DFT results

Q: What does MACE-MPA-0 (machine-learned potential) give for MnReAl (No. 107)?
A: The energy of mixing ΔE_mix (reference states: Mn₂Al and Re₂Al, both in space group I4/mmm) is 7.25 meV/atom.